DFT results

Calculations on the reaction Ru(tmm)(CO)3 → Ru(tmm)(CO)2* + CO (Ru(tmm)(CO)3 = tricarbonyl(trimethylenemethane)ruthenium) at a full inhibitor layer of butanal (bound by butanal → C4H8O*; 0.9 per nm²) on NH2/NH-terminated amorphous Si3N4 (4.3 NH2/nm², 4.3 NH/nm²) (surface cell area 1.16 nm², p = 10 Pa) with transition-state theory on HSE06-D3(BJ)//r2SCAN+rVV10 (remark: not checked against measurements; its edge-sharing tetrahedra may be unusually reactive; one patch of a glass that a learned potential made; the slab has a lower form; with estimated vibrations) yield an Arrhenius activation energy of the gaseous product's desorption step, 250 °C of 0.31 eV and a log10 of the first-order rate constant for desorption of the gaseous product in s⁻¹ at 250 °C of 11.3.
With transition-state theory on optB88-vdW//r2SCAN+rVV10, we obtain for the reaction Ru(C5H5)* + H2 → RuH* + CpH on methylated amorphous SiO2 (a model of SiOCH), with 2.8 Si-CH3 and 1.4 OH per nm², carrying the product of O-H* + RuCp2 → O-Ru(C5H5)* + CpH (surface cell area 1.45 nm², p = 10 Pa) (remark: not checked against measurements; one patch of a glass that a learned potential made; the slab may have a lower form; with estimated vibrations) an Arrhenius activation energy of the gaseous product's desorption step, 250 °C of 3.13 eV and a log10 of the first-order rate constant for desorption of the gaseous product in s⁻¹ at 250 °C of -11.6.
With transition-state theory on ωB97M-V//r2SCAN+rVV10, we obtain for the reaction O-H* + MoO2Cl2 → O-MoO2Cl* + HCl at a full inhibitor layer of butylamine (bound by BuNH2 + OH* → C4H10N* + H2O; 3.6 per nm²), less one molecule per cell, on a-Al2O3 with a surface OH coverage of 7.2 per nm² (surface cell area 1.11 nm², p = 10 Pa) (remark: not checked against measurements; one patch of a glass that a learned potential made; the separated products may be too high; the slab has a lower form; with estimated vibrations) an Arrhenius activation energy of the gaseous product's desorption step, 400 °C of 0.57 eV and a log10 of the first-order rate constant for desorption of the gaseous product in s⁻¹ at 400 °C of 11.5.
With transition-state theory on ωB97M-V//r2SCAN+rVV10, we obtain for the reaction [C5H7O2]* + Ru(tmm)(CO)3 → [C5H7O2]Ru(tmm)(CO)2* + CO (Ru(tmm)(CO)3 = tricarbonyl(trimethylenemethane)ruthenium) at a full inhibitor layer of acetylacetone (enol) (bound by Hacac + OH* → C5H7O2* + H2O; 3.3 per nm²), less one molecule per cell, on amorphous HfO2 with 6.7 OH per nm² (1.19 nm² cell, gas at 10 Pa) (remark: not checked against measurements; one patch of a glass that a learned potential made; with estimated vibrations) an Arrhenius activation energy of the gaseous product's desorption step, 250 °C of 0.12 eV and a log10 of the first-order rate constant for desorption of the gaseous product in s⁻¹ at 250 °C of 12.7.